Calculated properties

When Fe on Si's site in diamond cubic Si (space group Fd-3m) (charge 0, spin 2, about Cs symmetry, nucleus: Si with 4 Si at 2.34 to 2.36 Å, 3.92 Å from the atom with the most spin, mean of 3 alike) is calculated with DD-PBE0 on HSE06 geometries, the net spin on the atom (in its Voronoi cell) is 0.028 electrons.